DFT results

rMS-RPBEl predicts that the (110) surface of TaZr3Si2 (Fmm2, #42) (thickness t = 11.3 Å) has a D(E) averaged from about 0.2 eV below to about 0.2 eV above E_F of 0.703 states/eV per atom.

rev-vdW-DF2 predicts that the (010) surface of Pd2Ta (Immm, #71) (thickness t = 7.7 Å) has a D(E) averaged from about 0.2 eV below to about 0.2 eV above E_F of 0.816 states/eV per atom.

PBEsol gives a neutral vacancy on the rhodium sublattice in RhMoZr2 (P4/mmm, #123) (supercell of 32 atoms) a D(E) averaged from about 0.4 eV below to about 0.4 eV above E_F of 0.844 states/eV per atom.

r²SCAN+rVV10 predicts that NiRuSi (Pnma, #62) has a cell volume per atom of 11.8 Å³ per atom.

HISS predicts that a neutral oxygen self-interstitial in NbFePb2O6 (Amm2, #38) (supercell of 30 atoms) (remark: not the ground state) has a net μ_spin per cell of 13.77 μ_B and a maximum spin magnetic moment on a single atom of 3.980 μ_B.

HSE06 predicts that the (010) surface of Pd2YbSi (Pnma, #62) (thickness t = 6.9 Å) has an E_vac − E_F of 3.84 eV.

SevenNet-0 (machine-learned potential) gives Sr2LiAg3Al2Se8 (P2) (remark: doubtful: it relaxed to a cell whose proportions differ from the given one's by over 8%) a heat of formation of -0.93 eV/atom.

r²SCAN gives SnSi5C2 (Pmm2, #25) a D(E) averaged from about 0.4 eV below to about 0.4 eV above E_F of 0.255 states/eV per atom.

rVV10 gives ZnCd3S4 (P-4m2, #115) a calculated width of the largest electronic gap close to E_F of 1.004 eV and a calculated energy gap between occupied and unoccupied states of 1.004 eV.

r²SCAN gives a neutral aluminum-on-molybdenum antisite defect in AlMoSr2O6 (Fm-3m, #225) (supercell of 40 atoms) a mean outward NN displacement Δr around the defect of 0.008 angstrom and a max. displacement of host atoms of 0.134 angstrom.

PBEsol gives Cd substituting for Cu in Ag2CuVTe4 (P-42m) (1 in 4) a substitution energy of 0.42 eV.

HSE06 gives the (110) surface of Heusler InAu2Y (thickness t = 9.7 Å) a calculated E_g of 0.00 eV.

LDA predicts that Sc2Te (C2/m, #12) (remark: doubtful: it includes the strain energy of another functional's geometry) has a heat of formation of -0.83 eV/atom.

PBEsol+SOC gives Al3Cu2 (P-3m1, #164) a D(E) averaged from about 0.4 eV below to about 0.4 eV above E_F of 0.270 states/eV per atom.

PBEsol predicts that Sn2Al2Ba (I4/mmm, #139) (remark: without LO-TO splitting) has a highest optical phonon frequency at Γ of 236 cm^-1.

HSE06 gives the (110) surface of Sc2Ag3Ga2 (Cmmm) (12.0 Å film) (remark: doubtful: the differences between the cells may be largely numerical noise or rounding) an E_vac − E_F of 3.81 eV.

PBEsol gives SnPb2Mg2S5 (R3m, #160) a calculated width of the largest electronic gap close to E_F of 0.219 eV and a calculated energy gap between occupied and unoccupied states of 0.219 eV.

r²SCAN gives FeCo2B (Pnma) a cell volume per atom of 9.5 Å³ per atom.

PBEsol predicts that the (100) surface of SrTaIr2Al (I-4m2) (8.4 Å film) has a surface energy of 1.65 J m-2.

r²SCAN gives the (11-20) surface of ZnIr3 (P-6m2, #187) (thickness t = 8.2 Å) an E_vac − E_F of 4.76 eV.

Experimentally, MnAl (τ, P4/mmm) has an ordered moment of 1.94 μB (for Mn). vdW-DF-cx gives MnAl (Pmma) a D(E) averaged from about 0.4 eV below to about 0.4 eV above E_F of 0.671 states/eV per atom, a spin polarization around the Fermi energy of -31.78 % and a maximum spin magnetic moment on a single atom of 2.187 μ_B.

SOGGA11 predicts that a neutral vacancy on the zinc sublattice in ZnCu3 (C2/m, #12) (Zn-rich limit, 32-atom supercell) (remark: doubtful: it includes the strain energy of another functional's geometry) has a defect formation enthalpy ΔH_f of 0.53 eV.

r²SCAN+SOC predicts that a neutral H interstitial in BaHfSe3 (Cmcm) (30-atom cell, from the pure elements) (remark: doubtful: it includes the strain energy of another functional's geometry) has a defect formation enthalpy ΔH_f of 1.05 eV.

HSE06+D3(BJ) predicts that MoNbS2Se2 (C2/m, #12) (remark: doubtful: it includes the strain energy of another functional's geometry) has a heat of formation of -0.98 eV/atom.

SevenNet-l3i5 (machine-learned potential) predicts that the (010) surface of PdK2F3Br (Amm2, #38) (thickness t = 9.9 Å) has a surface energy of 0.28 J m-2.

r²SCAN gives GaInSe3 (Cc, #9) a reciprocal of the direction-averaged inverse hole effective mass of 0.392 m_e.

SevenNet-l3i5 (machine-learned potential) predicts that neutral interstitial hydrogen in BiOsBaO6 (P312, #149) (27-atom supercell, referenced to the pure elements) has a defect formation enthalpy ΔH_f of 1.82 eV.

r²SCAN gives the (110) surface of MgAgCuIn (F-43m) (4.6 Å film) (remark: doubtful) a D(E) averaged from about 0.2 eV below to about 0.2 eV above E_F of 0.345 states/eV per atom.

LDA predicts that a neutral vacancy on the gold sublattice in AuBa2O2Cl (R-3m, #166) (supercell of 42 atoms) (remark: doubtful: the moment doesn't fit the electron count, so bands are partly filled on this k-mesh) has a net μ_spin per cell of 0.855 μ_B and a maximum spin magnetic moment on a single atom of 0.043 μ_B.

r²SCAN+SOC gives Zn2Pt3Mg3 (P63/mcm, #193) a D(E) averaged from about 0.4 eV below to about 0.4 eV above E_F of 0.344 states/eV per atom.

PBEsol+U+SOC predicts that Co2HoSi2 (I4/mmm, #139) has a D(E) averaged from about 0.2 eV below to about 0.2 eV above E_F of 0.572 states/eV per atom, a maximum spin magnetic moment on a single atom of 3.864 μ_B and a largest single-atom μ_orb (magnitude) of 3.226 μ_B.

PBEsol predicts that Pb8Sn2Se5Te5 (P1) has a cell parameter a of 4.412 angstrom, a length of lattice vector b of 7.644 angstrom and a length of lattice vector c of 18.20 angstrom.